Calculated properties

Task: estimate the r²SCAN result for Li4TaO5 [I4/m].
Answer: plasma frequency 0.95 eV, rms Fermi velocity 1.45 ×10⁵ m/s, resistivity times mean free path 87.2 ×10⁻¹⁶ Ω m², lowest plasma frequency 0.61 eV, highest plasma frequency 1.08 eV and resistivity times mean free path along best axis 71.2 ×10⁻¹⁶ Ω m²

Q: What does r²SCAN give for HfMnAu$_4$ [P4/mmm]?
A: The plasma frequency is 4.45 eV, the rms Fermi velocity is 6.25 ×10⁵ m/s, the resistivity times mean free path is 16.5 ×10⁻¹⁶ Ω m², the lowest plasma frequency is 3.77 eV, the highest plasma frequency is 4.76 eV and the resistivity times mean free path along best axis is 14.6 ×10⁻¹⁶ Ω m².

Q: What does r²SCAN+rVV10 give for Sr$_2$Pd$_3$Bi$_3$ [Immm]?
A: The plasma frequency is 3.36 eV, the rms Fermi velocity is 5.97 ×10⁵ m/s, the resistivity times mean free path is 28.9 ×10⁻¹⁶ Ω m², the lowest plasma frequency is 2.92 eV, the highest plasma frequency is 3.67 eV and the resistivity times mean free path along best axis is 23.7 ×10⁻¹⁶ Ω m².

Q: What does r²SCAN give for Zr2NiGa8 [P4/mmm]?
A: The plasma frequency is 4.58 eV, the rms Fermi velocity is 6.52 ×10⁵ m/s, the resistivity times mean free path is 16.2 ×10⁻¹⁶ Ω m², the lowest plasma frequency is 3.36 eV, the highest plasma frequency is 5.08 eV and the resistivity times mean free path along best axis is 13.4 ×10⁻¹⁶ Ω m².

Task: estimate the r²SCAN result for Zr2PdPtAl2 [P-6m2].
Answer: plasma frequency 5.07 eV, rms Fermi velocity 5.47 ×10⁵ m/s, resistivity times mean free path 10.8 ×10⁻¹⁶ Ω m², lowest plasma frequency 3.34 eV, highest plasma frequency 7.40 eV and resistivity times mean free path along best axis 5.26 ×10⁻¹⁶ Ω m²

Q: What does r²SCAN give for Ti$_4$Nb$_2$C$_3$P$_3$ [C2/c]?
A: The plasma frequency is 2.95 eV, the rms Fermi velocity is 3.74 ×10⁵ m/s, the resistivity times mean free path is 21.7 ×10⁻¹⁶ Ω m², the lowest plasma frequency is 2.24 eV, the highest plasma frequency is 3.27 eV and the resistivity times mean free path along best axis is 17.6 ×10⁻¹⁶ Ω m².

Q: What does r²SCAN give for ordered ScMg$_{1.5}$Zn$_{1.5}$ [Pm]?
A: The plasma frequency is 4.11 eV, the rms Fermi velocity is 5.23 ×10⁵ m/s, the resistivity times mean free path is 16.2 ×10⁻¹⁶ Ω m², the lowest plasma frequency is 2.87 eV, the highest plasma frequency is 4.89 eV and the resistivity times mean free path along best axis is 11.7 ×10⁻¹⁶ Ω m².

Task: estimate the r²SCAN result for Ir$_3$InB$_2$ [Pmma].
Answer: plasma frequency 4.17 eV, rms Fermi velocity 5.46 ×10⁵ m/s, resistivity times mean free path 16.5 ×10⁻¹⁶ Ω m², lowest plasma frequency 2.63 eV, highest plasma frequency 5.24 eV and resistivity times mean free path along best axis 10.6 ×10⁻¹⁶ Ω m²

Task: estimate the r²SCAN result for ordered Hf$_{0.5}$Zr$_{0.5}$Pd$_2$Al [P-6m2].
Answer: plasma frequency 4.49 eV, rms Fermi velocity 4.46 ×10⁵ m/s, resistivity times mean free path 12.1 ×10⁻¹⁶ Ω m², lowest plasma frequency 3.51 eV, highest plasma frequency 4.90 eV and resistivity times mean free path along best axis 10.4 ×10⁻¹⁶ Ω m²

Q: What does r²SCAN give for La$_2$Co$_3$RuSi$_4$ [P-4m2]?
A: The plasma frequency is 3.47 eV, the rms Fermi velocity is 3.62 ×10⁵ m/s, the resistivity times mean free path is 16.3 ×10⁻¹⁶ Ω m², the lowest plasma frequency is 3.12 eV, the highest plasma frequency is 4.07 eV and the resistivity times mean free path along best axis is 13.4 ×10⁻¹⁶ Ω m².

Task: estimate the r²SCAN result for Hf6Pd7Al16 [Fm-3m].
Answer: plasma frequency 2.84 eV, rms Fermi velocity 4.85 ×10⁵ m/s and resistivity times mean free path 32.5 ×10⁻¹⁶ Ω m²

Task: estimate the r²SCAN result for ScPd$_9$Ag$_2$ [P4/mmm].
Answer: plasma frequency 4.53 eV, rms Fermi velocity 3.73 ×10⁵ m/s, resistivity times mean free path 11.6 ×10⁻¹⁶ Ω m², lowest plasma frequency 4.21 eV, highest plasma frequency 4.68 eV and resistivity times mean free path along best axis 11.0 ×10⁻¹⁶ Ω m²

Task: estimate the r²SCAN result for FeGaAl [Pmmm].
Answer: plasma frequency 1.89 eV, rms Fermi velocity 5.17 ×10⁵ m/s, resistivity times mean free path 76.4 ×10⁻¹⁶ Ω m², lowest plasma frequency 1.32 eV, highest plasma frequency 2.16 eV and resistivity times mean free path along best axis 61.3 ×10⁻¹⁶ Ω m²

Q: What does r²SCAN give for Ca5LaGa6 [Cmmm]?
A: The plasma frequency is 4.65 eV, the rms Fermi velocity is 6.68 ×10⁵ m/s, the resistivity times mean free path is 15.9 ×10⁻¹⁶ Ω m², the lowest plasma frequency is 4.09 eV, the highest plasma frequency is 5.03 eV and the resistivity times mean free path along best axis is 14.0 ×10⁻¹⁶ Ω m².

Q: What does r²SCAN give for MgRu$_2$Si$_2$ [P4/mbm]?
A: The plasma frequency is 4.68 eV, the rms Fermi velocity is 5.96 ×10⁵ m/s, the resistivity times mean free path is 13.9 ×10⁻¹⁶ Ω m², the lowest plasma frequency is 4.56 eV, the highest plasma frequency is 4.92 eV and the resistivity times mean free path along best axis is 12.4 ×10⁻¹⁶ Ω m².

Task: estimate the r²SCAN result for LaTiAsO [P4/nmm].
Answer: plasma frequency 2.88 eV, rms Fermi velocity 3.42 ×10⁵ m/s, resistivity times mean free path 20.7 ×10⁻¹⁶ Ω m², lowest plasma frequency 0.36 eV, highest plasma frequency 3.52 eV and resistivity times mean free path along best axis 13.9 ×10⁻¹⁶ Ω m²

Task: estimate the r²SCAN result for CrTiSe$_3$ [P2$_1$/m].
Answer: plasma frequency 0.96 eV, rms Fermi velocity 2.05 ×10⁵ m/s, resistivity times mean free path 117 ×10⁻¹⁶ Ω m², lowest plasma frequency 0.59 eV, highest plasma frequency 1.26 eV and resistivity times mean free path along best axis 74.0 ×10⁻¹⁶ Ω m²

Q: What does r²SCAN give for VAu$_5$ [Cmmm]?
A: The plasma frequency is 2.35 eV, the rms Fermi velocity is 3.15 ×10⁵ m/s, the resistivity times mean free path is 32.2 ×10⁻¹⁶ Ω m², the lowest plasma frequency is 2.09 eV, the highest plasma frequency is 2.66 eV and the resistivity times mean free path along best axis is 27.2 ×10⁻¹⁶ Ω m².

Task: estimate the r²SCAN+rVV10 result for BiIn4SnSe8 [R3m].
Answer: plasma frequency 2.40 eV, rms Fermi velocity 6.03 ×10⁵ m/s, resistivity times mean free path 51.8 ×10⁻¹⁶ Ω m², lowest plasma frequency 2.17 eV, highest plasma frequency 2.82 eV and resistivity times mean free path along best axis 39.4 ×10⁻¹⁶ Ω m²

Task: estimate the r²SCAN result for TaRhPt2 [P4/mmm].
Answer: plasma frequency 2.73 eV, rms Fermi velocity 4.91 ×10⁵ m/s, resistivity times mean free path 38.0 ×10⁻¹⁶ Ω m², lowest plasma frequency 2.53 eV, highest plasma frequency 3.10 eV and resistivity times mean free path along best axis 31.1 ×10⁻¹⁶ Ω m²

Task: estimate the r²SCAN result for BaMgZn [C2/m].
Answer: plasma frequency 3.27 eV, rms Fermi velocity 3.91 ×10⁵ m/s, resistivity times mean free path 19.7 ×10⁻¹⁶ Ω m², lowest plasma frequency 2.41 eV, highest plasma frequency 4.00 eV and resistivity times mean free path along best axis 13.5 ×10⁻¹⁶ Ω m²

Task: estimate the r²SCAN result for CaRh$_2$Sn [P4/mmm].
Answer: plasma frequency 3.12 eV, rms Fermi velocity 5.60 ×10⁵ m/s, resistivity times mean free path 29.9 ×10⁻¹⁶ Ω m², lowest plasma frequency 2.80 eV, highest plasma frequency 3.69 eV and resistivity times mean free path along best axis 20.8 ×10⁻¹⁶ Ω m²

Q: What does r²SCAN+rVV10 give for La$_4$PtTe$_2$S [P2/m]?
A: The plasma frequency is 2.30 eV, the rms Fermi velocity is 3.27 ×10⁵ m/s, the resistivity times mean free path is 32.3 ×10⁻¹⁶ Ω m², the lowest plasma frequency is 1.68 eV, the highest plasma frequency is 2.62 eV and the resistivity times mean free path along best axis is 25.5 ×10⁻¹⁶ Ω m².

Task: estimate the r²SCAN result for Ag$_5$Sb [Amm2].
Answer: plasma frequency 6.21 eV, rms Fermi velocity 9.83 ×10⁵ m/s, resistivity times mean free path 13.5 ×10⁻¹⁶ Ω m², lowest plasma frequency 5.90 eV, highest plasma frequency 6.66 eV and resistivity times mean free path along best axis 11.8 ×10⁻¹⁶ Ω m²

Q: What does r²SCAN+U give for Ba$_2$CoIr$_3$O$_{12}$ [C2/m]?
A: The plasma frequency is 1.43 eV, the rms Fermi velocity is 1.52 ×10⁵ m/s, the resistivity times mean free path is 40.3 ×10⁻¹⁶ Ω m², the lowest plasma frequency is 1.19 eV, the highest plasma frequency is 1.59 eV and the resistivity times mean free path along best axis is 35.2 ×10⁻¹⁶ Ω m².

Task: estimate the r²SCAN result for Sc2Rh5Ga [Pbam].
Answer: plasma frequency 3.03 eV, rms Fermi velocity 2.85 ×10⁵ m/s, resistivity times mean free path 17.0 ×10⁻¹⁶ Ω m², lowest plasma frequency 2.94 eV, highest plasma frequency 3.20 eV and resistivity times mean free path along best axis 15.8 ×10⁻¹⁶ Ω m²

Q: What does r²SCAN+rVV10 give for SrCaCuAl [R3m]?
A: The plasma frequency is 3.80 eV, the rms Fermi velocity is 4.84 ×10⁵ m/s, the resistivity times mean free path is 18.3 ×10⁻¹⁶ Ω m², the lowest plasma frequency is 3.61 eV, the highest plasma frequency is 3.90 eV and the resistivity times mean free path along best axis is 18.1 ×10⁻¹⁶ Ω m².

Task: estimate the r²SCAN result for YFe4Al8 [I4/mmm].
Answer: plasma frequency 3.93 eV, rms Fermi velocity 4.27 ×10⁵ m/s, resistivity times mean free path 15.4 ×10⁻¹⁶ Ω m², lowest plasma frequency 3.02 eV, highest plasma frequency 4.32 eV and resistivity times mean free path along best axis 12.8 ×10⁻¹⁶ Ω m²

Task: estimate the r²SCAN result for V5S4 [I4/m].
Answer: plasma frequency 1.78 eV, rms Fermi velocity 2.54 ×10⁵ m/s, resistivity times mean free path 40.6 ×10⁻¹⁶ Ω m², lowest plasma frequency 1.08 eV, highest plasma frequency 2.68 eV and resistivity times mean free path along best axis 19.0 ×10⁻¹⁶ Ω m²

Q: What does r²SCAN give for V$_5$Ru$_6$Ga [Cmmm]?
A: The plasma frequency is 3.37 eV, the rms Fermi velocity is 2.86 ×10⁵ m/s, the resistivity times mean free path is 13.5 ×10⁻¹⁶ Ω m², the lowest plasma frequency is 2.82 eV, the highest plasma frequency is 3.72 eV and the resistivity times mean free path along best axis is 11.1 ×10⁻¹⁶ Ω m².

Q: What does r²SCAN give for Mg$_2$ZnIn$_3$ [Cm]?
A: The plasma frequency is 8.30 eV, the rms Fermi velocity is 13.1 ×10⁵ m/s, the resistivity times mean free path is 9.67 ×10⁻¹⁶ Ω m², the lowest plasma frequency is 7.55 eV, the highest plasma frequency is 9.10 eV and the resistivity times mean free path along best axis is 8.32 ×10⁻¹⁶ Ω m².

Q: What does r²SCAN give for Sc$_2$MgAu$_4$Al [R-3m]?
A: The plasma frequency is 4.96 eV, the rms Fermi velocity is 6.14 ×10⁵ m/s, the resistivity times mean free path is 13.4 ×10⁻¹⁶ Ω m², the lowest plasma frequency is 4.93 eV, the highest plasma frequency is 5.00 eV and the resistivity times mean free path along best axis is 13.3 ×10⁻¹⁶ Ω m².